First-principles data

When an O atom (bonded to 3 In and 1 Zn; 2.61 Å from the defect) at an O vacancy holding one H (charge +1; as H on metal; the missing O was bonded to 2 In, 1 Ga and 1 Zn; nearest metals Ga at 2.0 Å, In at 2.3 Å, Zn at 2.3 Å, In at 2.4 Å and Zn at 3.3 Å) in amorphous InGaZnO4 is calculated with HSE06 on r2SCAN geometries (remark: such values missed their lab check; a learned potential made the glass; the sign means little, as η is near 1), the C_Q (e²qQ/h) of ¹⁷O is 1.82 MHz.